ωB97M-V//r²SCAN+rVV10 gives adsorbed GeH4 on TMS-capped α-cristobalite SiO2(101), 2.4 O-TMS/nm² and 2.4 OH/nm² (associative (non-dissociative) adsorption at 0.61 nm⁻²) (remark: not checked against measurements; one of several forms of this termination) an adsorption energy E_ads (negative = exothermic) of -0.34 eV.